Computed values

Hartree-Fock run on CdMgZn3O5 (P1, No. 1) finished: calculated electronic band gap = 10.83 eV
r2SCAN meta-GGA run on (11-20) Gd2CCl surface (R-3m, No. 166), 3.6 Å thick film finished: surface energy σ = 0.96 J m-2
vdW-DF2 run on Sn2S3Te (P3m1), Br substituting for S (site 3 of 6), 1 in 18 (remark: doubtful: it includes the strain energy of another functional's geometry) finished: ΔE_sub = -0.69 eV
HSEsol run on (10-10) EuHgPb surface (P63mc, No. 186), 12.9 Å thick film finished: calculated electronic band gap = 0.00 eV
r2SCAN meta-GGA run on (10-10) Ir5Co surface (P-62m, No. 189), 16.1 Å thick film (remark: not the ground state) finished: calculated electronic band gap = 0.00 eV
r2SCAN meta-GGA run on ZrTiCo2Ni2Zn2 (P-4m2, No. 115) finished: density of states within about 0.4 eV of the Fermi energy = 0.593 states/eV per atom
HSE06 hybrid DFT run on MnPdTe2 (R3m, No. 160), freestanding sheet, layer number N = 1 finished: density of states within about 0.2 eV of the Fermi energy = 0.380 states/eV per atom, spin polarisation near the Fermi level = 31.55 %, maximum atom-resolved spin moment = 4.359 μ_B
HISS run on Ti2PdN (R-3m), (11-20) surface, 5.9 Å film finished: calculated electronic band gap = 0.00 eV
SevenNet-0 (machine-learned potential) run on Fe12SiGe3 (Pm-3m, No. 221) finished: Hill shear modulus = 37.02 GPa, E_VRH = 103.1 GPa, largest normal-mode wavenumber at the simulation cell's Brillouin-zone center = 305.4 cm-1, enthalpy of mixing ΔH_mix from the Fm-3m end members Fe3Ge and Fe3Si = -2.766 meV per atom, Poisson's ratio νH in the Hill approximation = 0.392, longitudinal wave speed cL in a polycrystal = 5.047 km s⁻¹
TM run on Al2S3 (aluminum sulfide) (C2/m, No. 12), (100) face, 22.3 Å thick film finished: electron affinity = 4.40 eV
r2SCAN+D3(BJ) run on Pb2CGe (R3m), (11-20) surface, 6.1 Å film (remark: doubtful: it includes the strain energy of another functional's geometry) finished: surface energy σ = -0.01 J m-2
mBEEF run on HfGeO4 (I41/a), W substituting for Ge, 1 in 4 (remark: doubtful: it includes the strain energy of another functional's geometry) finished: ΔE_sub = 1.50 eV